Relaxed structures from a DFT study of the gas-phase oxidative addition IrH(PF3)3 + H2O → IrH2(OH)(PF3)3

They can include metastable forms and fragments. Learned potentials proposed many of the starting structures.

A free molecule (9 F, 3 H, 1 Ir, 1 O and 3 P atoms, singlet), relaxed in ωB97X-D3(BJ):
17
pbc="F F F"
Ir -0.264 -0.219 0.466
F 1.13 -2.95 -0.617
P 1.073 -1.432 -0.909
F 0.736 -1.48 -2.421
F 2.6 -1.139 -1
F -2.786 1.392 -0.805
P -1.272 1.164 -1.025
F -0.815 2.645 -1.175
F -1.294 0.754 -2.519
F 2.653 0.884 1.275
P 1.125 1.085 1.484
F 1.1 1.102 3.034
F 1.052 2.619 1.231
H 0.087 -1.3 1.614
H -1.353 0.293 1.545
O -1.628 -1.493 -0.433
H -2.144 -1.926 0.254
